Calculated properties

Within r2SCAN+rVV10, Ba2As2Se5 (P21) is found to have an elastic constant C11 of 46.7 GPa, an elastic constant C12 of 20.1 GPa, an elastic constant C13 of 25.4 GPa, an elastic constant C22 of 52.3 GPa, an elastic constant C23 of 18.5 GPa and an elastic constant C33 of 41.6 GPa.
Within r2SCAN+rVV10, Ca4PI5 (C2/m) is found to have an electron effective mass along [100] of 0.55 m_0, a me* along b of 0.58 m_0 and an effective mass of electrons along the ab-plane normal of 0.80 m_0.